{"compound": "4H-SiC", "space_group": "P63mc", "system": "S on C's site next to a vacancy of C, 4H polytype, charge +1, spin 1/2, on the hexagonal site of C and the quasi-cubic site of C, about Cs symmetry, nucleus: Si with 3 C at 1.88 to 1.91 Å, with the most spin, mean of 2 alike", "method": "HSE06", "remark": "the isotropic part lacks core polarization", "²⁹Si principal hyperfine coupling constant (smallest in magnitude) [MHz]": -192, "intermediate-magnitude principal value of the ²⁹Si hyperfine tensor [MHz]": -195, "²⁹Si principal hyperfine coupling constant of largest magnitude [MHz]": -281}